Computed values

MoMnV2 [P4/mmm, no. 123]; RPA@r2SCAN; alloy formation enthalpy from the Pm-3m parent compounds VMo and VMn: 32.53 meV atom⁻¹